Computed values

Task: estimate the r2SCAN result for La2Zn4Al3Si (#115).
Answer: colour CIELAB (L*) 82, colour CIELAB (a*) 0.00, colour CIELAB (b*) 1 and colour CIELAB (C*) 1

Task: estimate the r2SCAN result for NiCuBi (#129).
Answer: colour CIELAB (L*) 80, colour CIELAB (a*) -3, colour CIELAB (b*) 8 and colour CIELAB (C*) 9

Task: estimate the r2SCAN result for BaMgAg2In (I-4m2).
Answer: colour CIELAB (L*) 84, colour CIELAB (a*) 7, colour CIELAB (b*) 9 and colour CIELAB (C*) 11

Q: What does r2SCAN give for Ba3Pt8Ga (R3m)?
A: The colour CIELAB (L*) is 77, the colour CIELAB (a*) is 1, the colour CIELAB (b*) is 2 and the colour CIELAB (C*) is 2.

Task: estimate the r2SCAN result for Y3Pt4Si2 (#12).
Answer: colour CIELAB (L*) 74, colour CIELAB (a*) 5, colour CIELAB (b*) 6 and colour CIELAB (C*) 8

Q: What does r2SCAN give for Mg3In13 (#123)?
A: The colour CIELAB (L*) is 97, the colour CIELAB (a*) is 0.00, the colour CIELAB (b*) is 1 and the colour CIELAB (C*) is 1.

Task: estimate the r2SCAN result for YAu8Zn2 (#12).
Answer: colour CIELAB (L*) 87, colour CIELAB (a*) -1, colour CIELAB (b*) 6 and colour CIELAB (C*) 6

Q: What does r2SCAN+rVV10 give for La2In3Bi3 (#47)?
A: The colour CIELAB (L*) is 84, the colour CIELAB (a*) is 2, the colour CIELAB (b*) is 4 and the colour CIELAB (C*) is 4.

Task: estimate the r2SCAN result for Pt2RhSb (#65).
Answer: colour CIELAB (L*) 82, colour CIELAB (a*) -2, colour CIELAB (b*) 1 and colour CIELAB (C*) 2

Task: estimate the r2SCAN result for HfZrPd2Cu2In2 (#115).
Answer: colour CIELAB (L*) 70, colour CIELAB (a*) 6, colour CIELAB (b*) 4 and colour CIELAB (C*) 8

Q: What does r2SCAN give for MgCuIn2 (P4mm)?
A: The colour CIELAB (L*) is 95, the colour CIELAB (a*) is 0.00, the colour CIELAB (b*) is 1 and the colour CIELAB (C*) is 1.

Q: What does r2SCAN give for ZrCuSiAs (#129)?
A: The colour CIELAB (L*) is 75, the colour CIELAB (a*) is -3, the colour CIELAB (b*) is 4 and the colour CIELAB (C*) is 5.

Q: What does r2SCAN give for Fe2MnSb (Fm-3m)?
A: The colour CIELAB (L*) is 77, the colour CIELAB (a*) is -2, the colour CIELAB (b*) is 2 and the colour CIELAB (C*) is 3.

Q: What does r2SCAN give for SrIrGe2Si (I4mm)?
A: The colour CIELAB (L*) is 79, the colour CIELAB (a*) is 4, the colour CIELAB (b*) is 13 and the colour CIELAB (C*) is 14.

Task: estimate the r2SCAN result for HfTa14Nb (#65).
Answer: colour CIELAB (L*) 70, colour CIELAB (a*) 17, colour CIELAB (b*) 0.00 and colour CIELAB (C*) 17

Q: What does r2SCAN give for Au5Sn2Ge2 (#12)?
A: The colour CIELAB (L*) is 84, the colour CIELAB (a*) is 0.00, the colour CIELAB (b*) is 0.00 and the colour CIELAB (C*) is 1.